Simulation summary

We ran r2SCAN on tetragonal ZrTaSi (zirconium tantalum silicide) (I4/mmm) and found that its E_form is -0.77 eV atom⁻¹.
We ran MACE-MPA-0 (machine-learned potential) on the V_Sn^{×} defect in tetragonal CrRh6Sn intermetallic (P4/mmm) (32-atom supercell, referenced to the pure elements) and found that its ΔE_f is 3.18 eV.
When the (110) face of cubic MnRuCoGa intermetallic (F-43m) (6.1 Å thick) is calculated with r2SCAN, the average nearest-neighbor distance ⟨d_NN⟩ is 2.474 Å, the film thickness (nucleus to nucleus) is 4.380 Å and the shortest interatomic distance is 2.416 Å.
When a (100) film of BaYb2NiO5 (about 7 Å thick, with Mn for the outermost Ni) is calculated with PBEsol, the average nearest-neighbor distance ⟨d_NN⟩ is 2.110 Å, the thickness between the outermost atoms is 6.205 Å and the distance from a substituted site to the nearest host atom in the film is 1.876 Å.